DFT results

silicon-doped tetragonal-phase Hf₀.₅Zr₀.₅O₂ (P42/nmc), doping level 18.8% of cation sites, zero external stress, random alloy modelled by one Hf₁₃Zr₁₃Si₆O₆₄ SQS; hybrid DFT (HSE06) (remark: not checked against measurements; the tetragonal cell is distorted, and is tetragonal only on average); shortest lattice parameter of the pseudocubic cell 4.976 angstrom; intermediate pseudocubic lattice constant 5.020 angstrom; longest pseudocubic lattice parameter 5.262 angstrom
Ti-alloyed polar Pca2₁ Hf₀.₅Zr₀.₅O₂ with Ti on 6.25% of cation sites, Hf₁₅Zr₁₅Ti₂O₆₄ SQS supercell, one configuration, matched to the polar phase's (111) plane at 0% biaxial strain, own lowest-energy orientation; DFT-LDA (remark: not checked against measurements); shortest lattice parameter of the pseudocubic cell 4.975 angstrom; intermediate pseudocubic lattice constant 4.996 angstrom; longest pseudocubic lattice parameter 5.186 angstrom
HfO₂ in the orthorhombic Pbcn structure with 6.25% Si substitution on the cation sublattice, Hf₃₀Si₂O₆₄ SQS supercell, one configuration, matched to the polar phase's (001) plane at -2% biaxial strain, own lowest-energy orientation; r2SCAN+rVV10 (remark: not checked against measurements); shortest lattice parameter of the pseudocubic cell 4.888 angstrom; intermediate pseudocubic lattice constant 5.165 angstrom; longest pseudocubic lattice parameter 5.604 angstrom
antipolar orthorhombic (Pbca) HfO2 with Si on 12.5% of the cation sites, with the dopants clustered on neighbouring sites, Hf₂₈Si₄O₆₄ supercell, zero stress; DFT (r2SCAN) (remark: not checked against measurements); shortest lattice parameter of the pseudocubic cell 4.975 angstrom; intermediate pseudocubic lattice constant 5.028 angstrom; longest pseudocubic lattice parameter 5.186 angstrom
monoclinic (P21/c) ZrO₂ where Al and Y occupy 6.25% and 6.25% of the cation sites and compensating vacancies occupy 3.12% of the O sites, zero external stress, random alloy modelled by one Zr₂₈Al₂Y₂O₆₂ SQS; DFT-LDA (remark: not checked against measurements); shortest lattice parameter of the pseudocubic cell 5.113 angstrom; intermediate pseudocubic lattice constant 5.159 angstrom; longest pseudocubic lattice parameter 5.240 angstrom
antipolar orthorhombic (Pbca) ZrO₂ doped with 6.25 cat.% Ba, charge-compensated by oxygen vacancies on 3.12% of the O sites, zero external stress, random alloy modelled by one Zr₃₀Ba₂O₆₂ SQS; DFT (r2SCAN) (remark: not checked against measurements); shortest lattice parameter of the pseudocubic cell 5.049 angstrom; intermediate pseudocubic lattice constant 5.166 angstrom; longest pseudocubic lattice parameter 5.316 angstrom
monoclinic (P21/c) ZrO₂ where Al and Sc occupy 3.12% and 3.12% of the cation sites and compensating vacancies occupy 1.56% of the O sites, zero external stress, random alloy modelled by one Zr₃₀AlScO₆₃ SQS; DFT (PBEsol) (remark: not checked against measurements); shortest lattice parameter of the pseudocubic cell 5.129 angstrom; intermediate pseudocubic lattice constant 5.193 angstrom; longest pseudocubic lattice parameter 5.279 angstrom
monoclinic P21/c HfO₂ doped with 9.38% Si on the cation sites, zero external stress, random alloy modelled by one Hf₂₉Si₃O₆₄ SQS; DFT-LDA (remark: not checked against measurements; the monoclinic phase is strongly distorted); shortest lattice parameter of the pseudocubic cell 5.010 angstrom; intermediate pseudocubic lattice constant 5.045 angstrom; longest pseudocubic lattice parameter 5.265 angstrom
polar o-ZrO₂ co-doped on the cation sublattice with Y (6.25%) and Ta (6.25%), Zr₂₈Y₂Ta₂O₆₄ SQS supercell, one configuration, matched to the polar phase's (001) plane at 0% biaxial strain, own lowest-energy orientation; DFT (r2SCAN) (remark: not checked against measurements); shortest lattice parameter of the pseudocubic cell 5.080 angstrom; intermediate pseudocubic lattice constant 5.106 angstrom; longest pseudocubic lattice parameter 5.290 angstrom
tetragonal (P42/nmc) ZrO2 with La on 3.12% of the cation sites, Gd on 3.12% of the cation sites and compensating vacancies on 1.56% of the O sites, stress-free, one quasi-random Zr30LaGdO63 cell; DFT (r2SCAN) (remark: not checked against measurements); shortest lattice parameter of the pseudocubic cell 5.121 angstrom; intermediate pseudocubic lattice constant 5.126 angstrom; longest pseudocubic lattice parameter 5.238 angstrom
monoclinic P21/c Hf₀.₅Zr₀.₅O₂ with 6.25% cation-site Sc doping and 1.56% of O sites vacant for charge compensation, Hf₁₅Zr₁₅Sc₂O₆₃ SQS supercell, one configuration, matched to the polar phase's (111) plane at -1% biaxial strain, own lowest-energy orientation; DFT (r2SCAN) (remark: not checked against measurements; the monoclinic phase is strongly distorted); shortest lattice parameter of the pseudocubic cell 5.070 angstrom; intermediate pseudocubic lattice constant 5.175 angstrom; longest pseudocubic lattice parameter 5.374 angstrom
antipolar o-HfO₂ (Pbca) doped with 3.12 cat.% Ta and with N on 1.56% of the anion sites, zero external stress, random alloy modelled by one Hf₃₁TaO₆₃N SQS; DFT (r2SCAN) (remark: not checked against measurements); shortest lattice parameter of the pseudocubic cell 5.003 angstrom; intermediate pseudocubic lattice constant 5.061 angstrom; longest pseudocubic lattice parameter 5.226 angstrom
germanium-doped tetragonal-phase Hf₀.₅Zr₀.₅O₂ (P42/nmc), doping level 25% of cation sites, zero external stress, random alloy modelled by one Hf₁₂Zr₁₂Ge₈O₆₄ SQS; DFT (PBEsol) (remark: not checked against measurements; the tetragonal cell is distorted, and is tetragonal only on average); shortest lattice parameter of the pseudocubic cell 4.963 angstrom; intermediate pseudocubic lattice constant 5.013 angstrom; longest pseudocubic lattice parameter 5.264 angstrom
Ga-doped, O-deficient tetragonal ZrO₂ (P42/nmc) with Ga on 6.25% of cation sites and compensating vacancies on 1.56% of O sites, Zr₃₀Ga₂O₆₃ SQS supercell, one configuration, matched to the polar phase's (111) plane at -2% biaxial strain, own lowest-energy orientation; DFT (r2SCAN) (remark: not checked against measurements; the tetragonal cell is distorted, and is tetragonal only on average); shortest lattice parameter of the pseudocubic cell 5.092 angstrom; intermediate pseudocubic lattice constant 5.099 angstrom; longest pseudocubic lattice parameter 5.251 angstrom
Ca-doped, O-deficient tetragonal ZrO₂ (P42/nmc) with Ca on 6.25% of cation sites and compensating vacancies on 3.12% of O sites, zero external stress, random alloy modelled by one Zr₃₀Ca₂O₆₂ SQS; DFT (PBEsol) (remark: not checked against measurements); shortest lattice parameter of the pseudocubic cell 5.098 angstrom; intermediate pseudocubic lattice constant 5.102 angstrom; longest pseudocubic lattice parameter 5.150 angstrom
cerium-doped tetragonal-phase ZrO₂ (P42/nmc), doping level 6.25% of cation sites, Zr₃₀Ce₂O₆₄ SQS supercell, one configuration, matched to the polar phase's (111) plane at +3% biaxial strain, own lowest-energy orientation; DFT (PBEsol) (remark: not checked against measurements; the tetragonal cell is distorted, and is tetragonal only on average); shortest lattice parameter of the pseudocubic cell 5.127 angstrom; intermediate pseudocubic lattice constant 5.167 angstrom; longest pseudocubic lattice parameter 5.268 angstrom